When RbNbO3 (P4mm, #99) is calculated with r²SCAN, the magnetization M is 0.0 μ_B/atom.